Computed values

Calculations on a Cl atom (bonded to Hf) of intact adsorbed HfCl4 on clean m-HfO2(001) (coverage = 0.95/nm2) with PBEsol ΔSCF on r²SCAN+rVV10 geometries (remark: its lab check passed, but had no case like this; the surface is metastable, as it has a lower form; partly dissociated, with a bond stretched by over 18%; a bond of the surface opens) yield a Cl 2p3/2 core ionization energy (relative to the vacuum level of the surface with no adsorbate, calibrated using one experimental peak) of 203.80 eV. Calculations on a Cl atom (bonded to Ge of the surface; accepting an H bond from O) of reacted ZrCl4 (split into Cl3HOZr (with OH from the slab, on O) and Cl (on Ge)) on Ge(100)-(2×1), with one OH and one H on each dimer, and every OH on the same side of the row (coverage 0.78 per nm²) with r²SCAN ΔSCF on r²SCAN+rVV10 geometries (remark: its lab check passed, but had no case like this; other products may be lower) yield a Cl 2p3/2 core ionization energy (relative to the vacuum level of the surface with no adsorbate, calibrated using one experimental peak) of 203.43 eV. Calculations on a Cl atom (bonded to Sn; accepting an H bond from O; one of 2 alike) of intact adsorbed SnCl2 on low-cristobalite SiO2 (101) facet terminated by single silanols at 4.9/nm² (coverage = 0.61/nm2) with r²SCAN ΔSCF on r²SCAN+rVV10 geometries (remark: its lab check passed, but had no case like this) yield a Cl 2p3/2 core ionization energy (relative to the vacuum level of the surface with no adsorbate, calibrated using one experimental peak) of 204.38 eV. With PBEsol ΔSCF on r²SCAN+rVV10 geometries, we obtain for a Cl atom (in Cl3MoO; bonded to Mo, and to Rh of the surface; one of 2 alike) of the adsorbed product of the step MoOCl4 → MoOCl3* + Cl* on pristine rhodium (111) substrate (coverage = 1.01/nm2) (remark: its lab check passed, but had no case like this; the product may have lower forms) a Cl 2p3/2 core-level binding energy relative to E_F (calibrated against one experimental peak) of 198.52 eV. With PBEsol ΔSCF on r²SCAN+rVV10 geometries, we obtain for a Cl atom (bonded to 3 F, and to O of the surface) of intact adsorbed ClF3 on clean m-ZrO2(-111) (coverage = 0.75/nm2) (remark: its lab check passed, but had no case like this; at best metastable, as a reacted form is lower; less sure, as electrons probably drifted into a level that the hole pulls down) a Cl 2p3/2 core ionization energy (relative to the vacuum level of the surface with no adsorbate, calibrated using one experimental peak) of 208.20 eV. With r²SCAN ΔSCF on r²SCAN+rVV10 geometries, we obtain for a Cl atom (bonded to Si, and to Ti of the surface; Cl-Si 2.17 Å, Cl-surface Ti 2.71 Å) of intact adsorbed SiMeCl3 on clean TiN(100) (coverage = 0.86/nm2) (remark: its lab check passed, but had no case like this; at best metastable, as a reacted form is lower) a Cl 2p3/2 core-level binding energy relative to E_F (calibrated against one experimental peak) of 200.18 eV. With r²SCAN ΔSCF on r²SCAN+rVV10 geometries, we obtain for a Cl atom (bonded to Zr, and to Ti of the surface; one of 3 alike) of intact adsorbed ZrCl4 on hydroxylated anatase TiO2(001) surface (4.7 terminal OH/nm²) (coverage = 0.78/nm2) (remark: its lab check passed, but had no case like this; the real surface's full reconstruction is left out) a Cl 2p3/2 core ionization energy (relative to the vacuum level of the surface with no adsorbate, calibrated using one experimental peak) of 204.05 eV. Calculations on a Cl atom (in Cl4Si2; bonded to Si; one of 4 alike) of the adsorbed product of the step N-Si(SiCl3)Cl2* + H → N-Si(SiCl3)Cl* + HCl (earlier: Si2Cl6 binds at N-H and loses Cl as HCl; SiCl3 = trichlorosilyl) on β-Si3N4(0001) with 6.0 NH2 and 6.0 NH per nm² (coverage 0.67 per nm²) with PBEsol ΔSCF on r²SCAN+rVV10 geometries (remark: its lab check passed, but had no case like this; the product may have lower forms) yield a Cl 2p3/2 core ionization energy (relative to the vacuum level of the surface with no adsorbate, calibrated using one experimental peak) of 204.41 eV. Calculations on a Cl atom (in Cl4Ta; bonded to Ta, and to Al of the surface; one of 3 alike) of reacted TaCl5 (split into Cl4Ta (on Al and N) and Cl (on Al)) on bare AlN(10-10) (coverage 1.08 per nm²) with PBEsol ΔSCF on r²SCAN+rVV10 geometries (remark: its lab check passed, but had no case like this; other products may be lower) yield a Cl 2p3/2 core ionization energy (relative to the vacuum level of the surface with no adsorbate, calibrated using one experimental peak) of 204.60 eV. With PBEsol ΔSCF on r²SCAN+rVV10 geometries, we obtain for a Cl atom (bonded to Zn of the surface; accepting 2 H bonds from O) of reacted SiMe3Cl (split into C3H10OSi (with OH from the slab, with no bond to the surface) and Cl (on Zn)) on hydroxylated wurtzite ZnO(10-10) bearing terminal OH, bridging OH and H2O at 3.0, 3.0 and 3.0 per nm² respectively (coverage = 0.75/nm2) (remark: its lab check passed, but had no case like this; other products may be lower) a Cl 2p3/2 core ionization energy (relative to the vacuum level of the surface with no adsorbate, calibrated using one experimental peak) of 203.38 eV.